DFT results

We ran PBEsol on orthorhombic Fe₅Ni₂PdPt₂ in Pmmm, No. 47 and found that its lattice constant a is 2.621 Å, its lattice constant b is 3.631 Å, its lattice constant c is 13.05 Å, its density is 11.95 g/cm³, its mean distance to the nearest neighbour is 2.515 Å and its shortest distance between two atoms is 2.422 Å.

We ran LDA on a sheet of BiSe2 in C2/m (3 layers) and found that its electron affinity is 4.32 eV.

We ran HSE06 on tetragonal Nb₄W₅ in I4/mmm, No. 139 and found that its formation energy is -0.04 eV per atom.

We ran r2SCAN on a (11-20)-oriented film of GaO₂V (about 8 Å thick (on the ordered crystal's own axes)) and found that its density of states within about 0.2 eV of the Fermi level is 0.297 states/eV per atom.

We ran r2SCAN on VWIrRh5 in Amm2 and found that its volume is 13.8 Å³ per atom.

When the (100) surface of YNiGe2 in Cmcm (10.1 Å film) is calculated with PBEsol, the calculated band gap is 0.00 eV.

We ran EAM (force field) on a (1 1 0) slab of tetragonal Cu₂MoTi₃ in P4/mmm, No. 123 (6.7 Å film) and found that its surface energy is 1.63 J/m².

When the Csᵢ⁰ defect in tetragonal CoCsK₂O₂ in I4/mmm, No. 139 (30-atom cell) is calculated with HSE06, the calculated widest gap near the Fermi level is 2.257 eV, the calculated gap between filled and empty levels is 0.000 eV, the net spin moment of the cell is 9 μB and the largest spin moment on one atom is 1.938 μB.